A (111)-oriented surface of pyrite-type rhodium dioxide (film 8.3 angstroms in thickness) was studied in PBEsol, where its work function equals 6.44 eV.